Simulation summary

BiInS2(010) surface [C2/m, No. 12], 3.7 Å thick film | hybrid DFT (HSE06) | computed direct band gap 1.197 eV
BaPd6Si4 [P-6m2], As substituting for Si (8-fold site), 1 in 12 | BEEF-vdW | density of states within about 0.4 eV of the Fermi energy 0.442 states/eV per atom
GaCd2LiS4 [I-42m, No. 121] | MACE-MPA-0 (machine-learned potential) | elastic stiffness constant C44 28.68 GPa | polycrystalline Poisson's ratio ν (Hill average) 0.315 | longitudinal sound velocity v_l (polycrystalline) 4.261 km/s | polycrystalline transverse sound velocity 2.213 km/s | θ_D from the mean sound velocity 257.7 K
Ti2MgCaO6 [Pmn2_1, No. 31] | hybrid DFT (HSE06) | average nearest-neighbor distance around Mg (CN = 8) 2.344 Å
Ru5Hf4Y(110) surface [P4/mmm, No. 123], 6.9 Å thick film | DFT (PBEsol) | surface energy σ 2.44 J/m^2
Pt2CuS4 [P2/m], Cd substituting for Cu, 1 in 4 | r²SCAN+D3(BJ) | computed largest E_g near the Fermi energy 0.331 eV | computed energy of the lowest unoccupied state relative to the highest occupied state 0.000 eV
rutile VO2(110) surface [P4_2/mnm, No. 136], 9.6 Å thick film | hybrid DFT (HSE06) (remark: doubtful: it includes the strain energy of another functional's geometry) | surface energy σ 0.37 J/m^2
Sn2InPdBa, (100)-cut slab, ≈10-Å-thick layer, indices in the ordered crystal's lattice basis | optPBE-vdW | computed band gap E_g 0.00 eV
Ga2AsSb [Pmn21], Al substituting for Ga (site 3 of 4), 1 in 16 | GW (G0W0 from r²SCAN) | computed largest E_g near the Fermi energy 0.874 eV | computed energy of the lowest unoccupied state relative to the highest occupied state 0.874 eV; vs lab value: undoped GaAs0.5Sb0.5 (alloy, F-43m): band gap 0.81 eV
CdHgZn3Te5 [R3m], (11-20) surface, 6.6 Å film | hybrid DFT (HSE06) | IP 5.67 eV
Ag2Ba2AsSb [P-6m2, No. 187], As-site Te (Te_As), 1 out of 4 | DFT (r2SCAN) | energy of substitution -0.15 eV
Al2SbP [P-4m2, No. 115] | PET-MAD-S 1.6 (machine-learned potential) | B_0 63 GPa
Hf6MoAl [I4/mmm], (100) surface, 11.3 Å film | DFT (r2SCAN) | average nearest-neighbor distance ⟨d_NN⟩ 2.861 Å | film thickness t from the outermost nuclear positions 9.312 Å | shortest interatomic distance 2.711 Å
CuNaRbP [P2_1/m, No. 11], neutral Cu vacancy defect (Vac_Cu), 32-atom supercell | hybrid DFT (HSE06) | computed largest E_g near the Fermi energy 0.904 eV | computed energy of the lowest unoccupied state relative to the highest occupied state 0.046 eV | net spin magnetisation per cell 1 μB | largest atomic spin magnetic moment 0.172 μB
Ga2Hf [Cmmm, No. 65] | DFT (r2SCAN) | a 3.945 Å | lattice parameter b 12.76 Å | cell parameter along the c axis 4.091 Å | ρ_calc 10.26 g cm⁻³ | average nearest-neighbor distance ⟨d_NN⟩ 2.738 Å | shortest interatomic distance 2.686 Å
MgCd2SeTe2 [P3m1], neutral Te vacancy (site 1 of 4), 36-atom cell, from the pure elements | SCAN+rVV10 (remark: doubtful: it includes the strain energy of another functional's geometry) | formation energy 3.38 eV
Al3InAs2Sb2 [P-4m2, No. 115], Sb-site P (P_Sb), 1 out of 8 | DFT (PBEsol) | computed largest E_g near the Fermi energy 0.820 eV | computed energy of the lowest unoccupied state relative to the highest occupied state 0.820 eV
Bi3Zn2Ca2 [P-1, No. 2] | N12 | density of states within about 0.4 eV of the Fermi energy 0.225 states/eV per atom
BaSiO3 [P2_12_12_1, No. 19], Si-site vanadium, 1 out of 8 | hybrid DFT (HSE06) | computed largest E_g near the Fermi energy 3.528 eV | computed energy of the lowest unoccupied state relative to the highest occupied state 3.528 eV | net spin magnetisation per cell 1 μB | largest atomic spin magnetic moment 0.773 μB
Zn4Cd2S3Se3 [Pmm2, No. 25], Se-site Bi (Bi_Se) (site 2 of 3), 1 out of 6 | DFT (r2SCAN) (remark: doubtful) | energy of substitution 3.00 eV
RhFeTi4(101) surface [P4/mmm, No. 123], 5.7 Å thick film | hybrid DFT (HSE06) | work function φ 3.19 eV
HgNaSe [C2/m, No. 12], neutral antisite Na on the Hg sublattice (Na_Hg), 24-site supercell, all Δμ = 0 relative to the elemental phases | DFT (LDA) (remark: doubtful: it includes the strain energy of another functional's geometry) | formation energy -0.19 eV
SnTiZrS6 [P3m1, No. 156], Ti-site Sc (Sc_Ti), 1 out of 4 | HSE06+D3(BJ) | energy of substitution -0.45 eV
WNb2S6 [C2/m, No. 12], freestanding sheet, 2-layer slab | r²SCAN+D3(BJ) | work function φ 5.71 eV
half-Heusler ErAuSn [F-43m] | DFT (PBEsol) | density of states within about 0.4 eV of the Fermi energy 1.884 states/eV per atom | spin polarization around the Fermi energy -81.69 % | largest atomic spin magnetic moment 2.594 μB
NbTaSr2N2O4 [I4, No. 79] | MACE-MPA-0+D3(BJ) (machine-learned potential) | G_H 93.18 GPa | Young's modulus E in the Hill approximation 233.6 GPa | highest Γ-point phonon frequency of the simulation cell 904.6 1/cm | mixing enthalpy with respect to I4cm SrNbNO2 and I4cm SrTaNO2 2.439 meV/atom | polycrystalline Poisson's ratio ν (Hill average) 0.253 | longitudinal sound velocity v_l (polycrystalline) 6.469 km/s
W2Ta2O11 [R-3m, No. 166] | HSE06+D3(BJ) | computed largest E_g near the Fermi energy 4.341 eV | computed energy of the lowest unoccupied state relative to the highest occupied state 4.341 eV
Al2Sc(11-20) surface [P6/mmm, No. 191], 8.9 Å thick film | WC | density of states within about 0.2 eV of the Fermi energy 0.596 states/eV per atom
Ir3U(111) surface [Pm-3m, No. 221], 9.2 Å thick film | MVS | density of states within about 0.2 eV of the Fermi energy 1.226 states/eV per atom
Ni2Ru2CoRh [Cm, No. 8] | DFT (PBEsol) (remark: doubtful: it relaxed to a cell whose proportions differ from the given one's by over 8%) | heat of formation 0.12 eV atom⁻¹
MoTaS4 [P-6m2, No. 187] | r²SCAN+D3(BJ) | a 3.248 Å | cell parameter along the c axis 12.26 Å
OsSr3O6 [P-1, No. 2] | DFT (r2SCAN) | density of states within about 0.4 eV of the Fermi energy 0.286 states/eV per atom | spin polarization around the Fermi energy 98.42 % | largest atomic spin magnetic moment 1.061 μB